DFT results

tetragonal Y2PtGa8 (P4/mmm, #123), neutral vacancy on the Ga sublattice (site 3 of 3), 33-atom supercell
functional: LDA
density of states within about 0.4 eV of the Fermi energy: 0.345 states/eV per atom

monoclinic Cd5HgO6 (C2/m, #12), (010)-oriented surface, slab thickness = 15.0 Å
functional: HSE06
calculated band-gap energy: 0.00 eV

cubic Cs2MnCl6 (Fm-3m, #225), neutral Mn self-interstitial, 36-atom supercell
functional: PBEsol+DMFT
largest long-lived d-shell local moment in the paramagnetic state: 4.390 μ_B
instantaneous d-shell moment (maximum over sites): 4.469 μ_B

triclinic Sn3Ge4 (P1, #1), substitutional As on the Sn site (site 2 of 6), on 1 of 12 sublattice sites
functional: HISS
density of states within about 0.4 eV of the Fermi energy: 0.143 states/eV per atom

monoclinic ZrSnSSe3 (Pm, #6), 2D sheet, layer number N = 1
functional: MS0
average electron effective mass: 0.66 m_0

tetragonal Zr3Sb4 (I4/mmm, #139), substitutional Si on the Sb site (next to 4 Sb and 6 Zr), x_Si = 12.5%
functional: PBEsol
density of states within about 0.4 eV of the Fermi energy: 0.488 states/eV per atom

trigonal Fe7Ni2 (P-3m1, #164), (0001)-oriented surface, slab thickness = 14.6 Å
functional: r2SCAN
work function Φ: 3.65 eV

W2Mo3S9Se, neutral Se-on-S antisite (site 1 of 9) in a sheet, 30-atom cell, from the pure elements
functional: r2SCAN+SOC
remark: doubtful: it includes the strain energy of another functional's geometry
formation enthalpy: 0.45 eV